Simulation summary

Q: What does r2SCAN+rVV10//rev-vdW-DF2 give for Ru(10-11) with adsorbed cyclo-C(CHCH₂)CHCHCHCHCH (remark: the same calculation in rev-vdW-DF2 missed its lab check on binding energies)?
A: The adsorption free energy in the harmonic approximation at 200 °C and 10 Pa is -3.11 eV, the adsorption free energy in the harmonic approximation at 300 °C and 10 Pa is -2.79 eV and the adsorption free energy in the harmonic approximation at 400 °C and 10 Pa is -2.47 eV.

Q: What does optB88-vdW//rev-vdW-DF2 give for CF₂O on the (111) surface of rhodium (remark: the same calculation in rev-vdW-DF2 missed its lab check on binding energies)?
A: The adsorption free energy in the harmonic approximation at 200 °C and 10 Pa is 0.66 eV, the adsorption free energy in the harmonic approximation at 300 °C and 10 Pa is 0.92 eV and the adsorption free energy in the harmonic approximation at 400 °C and 10 Pa is 1.18 eV.

Task: estimate the rev-vdW-DF2 result for CH₃F on the (110) surface of molybdenum (remark: this method missed its lab check on binding energies).
Answer: adsorption free energy in the harmonic approximation at 200 °C and 10 Pa 0.70 eV, adsorption free energy in the harmonic approximation at 300 °C and 10 Pa 0.91 eV and adsorption free energy in the harmonic approximation at 400 °C and 10 Pa 1.11 eV

Q: What does r2SCAN+rVV10//rev-vdW-DF2 give for Si-terminated TiSi(210) (lattice constants b < c < a) with adsorbed CH₃NCH₂ (remark: the same calculation in rev-vdW-DF2 missed its lab check on binding energies)?
A: The adsorption free energy in the harmonic approximation at 200 °C and 10 Pa is -0.41 eV, the adsorption free energy in the harmonic approximation at 300 °C and 10 Pa is -0.13 eV and the adsorption free energy in the harmonic approximation at 400 °C and 10 Pa is 0.14 eV.

Q: What does r2SCAN+rVV10//rev-vdW-DF2 give for Ru(tmm)(CO)3 adsorbed on Ru/Si-terminated CsCl-type RuSi(110) (tmm: trimethylenemethane) (remark: the same calculation in rev-vdW-DF2 missed its lab check on binding energies)?
A: The adsorption free energy in the harmonic approximation at 200 °C and 10 Pa is 0.64 eV, the adsorption free energy in the harmonic approximation at 300 °C and 10 Pa is 0.89 eV and the adsorption free energy in the harmonic approximation at 400 °C and 10 Pa is 1.14 eV.

Task: estimate the r2SCAN+rVV10//rev-vdW-DF2 result for Ir(Me-amd)(CO)2 adsorbed on Al/Ir-terminated IrAl(110) (Me-amd: N,N'-dimethylacetamidinate) (remark: the same calculation in rev-vdW-DF2 missed its lab check on binding energies).
Answer: adsorption free energy in the harmonic approximation at 200 °C and 10 Pa -1.78 eV, adsorption free energy in the harmonic approximation at 300 °C and 10 Pa -1.43 eV and adsorption free energy in the harmonic approximation at 400 °C and 10 Pa -1.09 eV

Q: What does r2SCAN+rVV10//rev-vdW-DF2 give for Ni(iPr-amd)2 adsorbed on Al/Ni-terminated NiAl(110) (iPr-amd: N,N'-diisopropylacetamidinate) (remark: the same calculation in rev-vdW-DF2 missed its lab check on binding energies)?
A: The adsorption free energy in the harmonic approximation at 200 °C and 10 Pa is -0.52 eV, the adsorption free energy in the harmonic approximation at 300 °C and 10 Pa is -0.16 eV and the adsorption free energy in the harmonic approximation at 400 °C and 10 Pa is 0.20 eV.

Q: What does optB88-vdW//rev-vdW-DF2 give for SiCl₄ on the (0001) surface of cobalt (remark: the same calculation in rev-vdW-DF2 missed its lab check on binding energies)?
A: The adsorption free energy in the harmonic approximation at 200 °C and 10 Pa is 0.62 eV, the adsorption free energy in the harmonic approximation at 300 °C and 10 Pa is 0.85 eV and the adsorption free energy in the harmonic approximation at 400 °C and 10 Pa is 1.07 eV.

Task: estimate the optB88-vdW//rev-vdW-DF2 result for SiH₄ adsorbate on TaSi₂(10-12), Si-terminated (remark: the same calculation in rev-vdW-DF2 missed its lab check on binding energies; some starts fell apart, so it may be short-lived).
Answer: adsorption free energy in the harmonic approximation at 200 °C and 10 Pa 0.51 eV, adsorption free energy in the harmonic approximation at 300 °C and 10 Pa 0.76 eV and adsorption free energy in the harmonic approximation at 400 °C and 10 Pa 1.00 eV

Q: What does rev-vdW-DF2 give for SiO surface species on an MoSi₂(112) slab (tetragonal, Si-terminated) (remark: this method missed its lab check on binding energies; the surface itself rearranges)?
A: The adsorption free energy in the harmonic approximation at 200 °C and 10 Pa is -1.23 eV, the adsorption free energy in the harmonic approximation at 300 °C and 10 Pa is -0.98 eV and the adsorption free energy in the harmonic approximation at 400 °C and 10 Pa is -0.74 eV.

Q: What does optB88-vdW//rev-vdW-DF2 give for CH₃C(CH₂)CH₃ surface species on an WSi₂(112) slab (tetragonal, Si-terminated) (remark: the same calculation in rev-vdW-DF2 missed its lab check on binding energies)?
A: The adsorption free energy in the harmonic approximation at 200 °C and 10 Pa is 0.11 eV, the adsorption free energy in the harmonic approximation at 300 °C and 10 Pa is 0.39 eV and the adsorption free energy in the harmonic approximation at 400 °C and 10 Pa is 0.67 eV.

Q: What does r2SCAN+rVV10//rev-vdW-DF2 give for SiI₃OCH(CH₃)₂/C49-TiSi₂(021) (Si-terminated, a < c < b) (remark: the same calculation in rev-vdW-DF2 missed its lab check on binding energies)?
A: The adsorption free energy in the harmonic approximation at 200 °C and 10 Pa is 0.72 eV, the adsorption free energy in the harmonic approximation at 300 °C and 10 Pa is 1.00 eV and the adsorption free energy in the harmonic approximation at 400 °C and 10 Pa is 1.28 eV.

Task: estimate the RPBE//rev-vdW-DF2 result for adsorbed Al(N(CH₃)₂)Br₂ on the Al-terminated (110) facet of Al₃Ti (remark: the same calculation in rev-vdW-DF2 missed its lab check on binding energies).
Answer: adsorption free energy in the harmonic approximation at 200 °C and 10 Pa 0.13 eV, adsorption free energy in the harmonic approximation at 300 °C and 10 Pa 0.42 eV and adsorption free energy in the harmonic approximation at 400 °C and 10 Pa 0.70 eV

Task: estimate the r2SCAN+rVV10//rev-vdW-DF2 result for RhH(PF₃)₄ on the mixed aluminum/rhodium-terminated RhAl (110) surface (remark: the same calculation in rev-vdW-DF2 missed its lab check on binding energies).
Answer: adsorption free energy in the harmonic approximation at 200 °C and 10 Pa 0.66 eV, adsorption free energy in the harmonic approximation at 300 °C and 10 Pa 0.93 eV and adsorption free energy in the harmonic approximation at 400 °C and 10 Pa 1.21 eV

Q: What does r2SCAN+rVV10//rev-vdW-DF2 give for atomic Cl adsorbed on Ir(111) (remark: the same calculation in rev-vdW-DF2 missed its lab check on binding energies)?
A: The adsorption free energy in the harmonic approximation at 200 °C and 10 Pa is -2.39 eV, the adsorption free energy in the harmonic approximation at 300 °C and 10 Pa is -2.19 eV and the adsorption free energy in the harmonic approximation at 400 °C and 10 Pa is -1.98 eV.

Task: estimate the optB88-vdW//rev-vdW-DF2 result for CoSi(100) slab, Co/Si-terminated, with adsorbed atomic I (remark: the same calculation in rev-vdW-DF2 missed its lab check on binding energies).
Answer: adsorption free energy in the harmonic approximation at 200 °C and 10 Pa -1.71 eV, adsorption free energy in the harmonic approximation at 300 °C and 10 Pa -1.50 eV and adsorption free energy in the harmonic approximation at 400 °C and 10 Pa -1.30 eV

Task: estimate the r2SCAN+rVV10//rev-vdW-DF2 result for CH₄ adsorbate on Mo₃Si(110), Si-terminated (remark: the same calculation in rev-vdW-DF2 missed its lab check on binding energies).
Answer: adsorption free energy in the harmonic approximation at 200 °C and 10 Pa 0.62 eV, adsorption free energy in the harmonic approximation at 300 °C and 10 Pa 0.77 eV and adsorption free energy in the harmonic approximation at 400 °C and 10 Pa 0.92 eV

Q: What does optB88-vdW//rev-vdW-DF2 give for TiBr₄ adsorbate on Al-terminated γ-TiAl (110) (remark: the same calculation in rev-vdW-DF2 missed its lab check on binding energies)?
A: The adsorption free energy in the harmonic approximation at 200 °C and 10 Pa is -1.05 eV, the adsorption free energy in the harmonic approximation at 300 °C and 10 Pa is -0.78 eV and the adsorption free energy in the harmonic approximation at 400 °C and 10 Pa is -0.51 eV.

Task: estimate the r2SCAN+rVV10//rev-vdW-DF2 result for Cl(ads) on Cu(111) (remark: the same calculation in rev-vdW-DF2 missed its lab check on binding energies).
Answer: adsorption free energy in the harmonic approximation at 200 °C and 10 Pa -2.68 eV, adsorption free energy in the harmonic approximation at 300 °C and 10 Pa -2.47 eV and adsorption free energy in the harmonic approximation at 400 °C and 10 Pa -2.27 eV

Task: estimate the optB88-vdW//rev-vdW-DF2 result for CH₃NCH₂ on the mixed nitrogen/titanium-terminated TiN (100) surface (remark: the same calculation in rev-vdW-DF2 missed its lab check on binding energies).
Answer: adsorption free energy in the harmonic approximation at 200 °C and 10 Pa 0.13 eV, adsorption free energy in the harmonic approximation at 300 °C and 10 Pa 0.37 eV and adsorption free energy in the harmonic approximation at 400 °C and 10 Pa 0.62 eV

Task: estimate the r2SCAN+rVV10//rev-vdW-DF2 result for surface-bound CO₂ on IrSi (011) in the b < a < c axis setting, Si-terminated (remark: the same calculation in rev-vdW-DF2 missed its lab check on binding energies).
Answer: adsorption free energy in the harmonic approximation at 200 °C and 10 Pa -0.05 eV, adsorption free energy in the harmonic approximation at 300 °C and 10 Pa 0.20 eV and adsorption free energy in the harmonic approximation at 400 °C and 10 Pa 0.44 eV

Q: What does optB88-vdW//rev-vdW-DF2 give for SiI₃CH₃ adsorbate on NbSi₂(10-12), Si-terminated (remark: the same calculation in rev-vdW-DF2 missed its lab check on binding energies; an adsorbed state has a lower form, perhaps behind a barrier)?
A: The adsorption free energy in the harmonic approximation at 200 °C and 10 Pa is 0.52 eV, the adsorption free energy in the harmonic approximation at 300 °C and 10 Pa is 0.79 eV and the adsorption free energy in the harmonic approximation at 400 °C and 10 Pa is 1.05 eV.

Q: What does r2SCAN+rVV10//rev-vdW-DF2 give for CO₂ adsorbate on Al₃Ta(110), Al-terminated (remark: the same calculation in rev-vdW-DF2 missed its lab check on binding energies)?
A: The adsorption free energy in the harmonic approximation at 200 °C and 10 Pa is 0.16 eV, the adsorption free energy in the harmonic approximation at 300 °C and 10 Pa is 0.41 eV and the adsorption free energy in the harmonic approximation at 400 °C and 10 Pa is 0.65 eV.

Q: What does r2SCAN+rVV10//rev-vdW-DF2 give for adsorbed CH₃Cl on Sc–Si-terminated ScSi(010) (lattice constants ordered c < a < b) (remark: the same calculation in rev-vdW-DF2 missed its lab check on binding energies; the program warned about an electronic state)?
A: The adsorption free energy in the harmonic approximation at 200 °C and 10 Pa is 0.41 eV, the adsorption free energy in the harmonic approximation at 300 °C and 10 Pa is 0.61 eV and the adsorption free energy in the harmonic approximation at 400 °C and 10 Pa is 0.82 eV.